TiRhNiCu in Pmmm, no. 47; PBEsol; K_0: 213 GPa
Rb2AgAsF6 in Fm-3m, no. 225, on the lattice of Rb2NaAsF6; N12; static dielectric constant κ: 10.6
Ba2GaVO6 in Fm-3m, no. 225; PBEsol; theoretical E_g: 1.55 eV
ordered Cd0.4Hg0.6S in R3m, no. 160; HSE06; theoretical E_g^dir: 0.911 eV
ordered PbTe0.6S0.2Se0.2 in Cm, no. 8; PBEsol; K_0: 48 GPa
Tl2SBr3Cl3 in Fmm2; LDA (remark: doubtful: the cell and its end members may not have kept one structure); Tl2SCl6–Tl2SBr6 mixing energy (Fm-3m endmembers as reference): 3.397 meV atom⁻¹
Pt2Co5NiGe4 in Fmm2, no. 42; r2SCAN (remark: doubtful); volume per atom: 13.1 Å^3/atom
ZnIn2SnN4 in I-4, no. 82; PET-OMat-S+D3(BJ) (machine-learned potential); minimum optical phonon frequency ω_min at the Γ point (imaginary modes negative): 122.6 cm⁻¹